| formula | symmetry | case | functional | remark | result |
|---|---|---|---|---|---|
| Cs5HF4 | I4/m | - | DD-RSH-CAM | - | calculated widest DOS gap near the Fermi level E_F 6.628 eV; calculated electronic gap between occupied and empty levels 6.628 eV |
| MgAg2Cu | I-4m2 | (100) surface, 3.9 Å film | r2SCAN meta-GGA | doubtful | electron work function 3.99 eV |